Simulation summary

1. pristine aluminum (111) substrate, surface Al atom (bonded to 9 Al, and to Hf of the adsorbate; 0.1 Å above the adsorbate-free surface's top heavy atom; one of 2 alike) beside intact adsorbed Hf(NMe2)4, θ = 0.91 nm⁻²: r2SCAN+rVV10 length of the shortest aluminum–aluminum bond 2.81 angstrom, upper end of the Al–Al bond-length range 2.87 angstrom, Al(surface)-Hf(adsorbate) bond distance 3.12 angstrom